Computed values

Pt [#225], 60° dislocation with Burgers vector 1/2⟨110⟩, dislocation with b = 1/2⟨110⟩ lying along ⟨110⟩ in the (111) slip plane, periodic dipole model, 22 Å between cores by DFT-PBEsol (remark: not checked against measurements; includes a splitting whose width the cell sets) → dislocation core energy per unit length (core radius r$_{c}$ = b) 0.112 eV/Å